Calculated properties

compound; space group; case; method; average hole effective mass (HSE06) [m₀]
CrAlP; I4mm; -; HSE06 with spin-orbit coupling where it matters, averaged at 300 K, over all directions; 0.69
AlPSi2; R3m; -; HSE06 with spin-orbit coupling where it matters, averaged at 300 K, over all directions; 0.46
Ac2O7Sn2; Fd-3m; carriers: holes; HSE06 with spin-orbit coupling where it matters, averaged at 300 K; 1.28
WMoS4; P-6m2; -; HSE06 with spin-orbit coupling where it matters, averaged at 300 K, over all directions; 0.67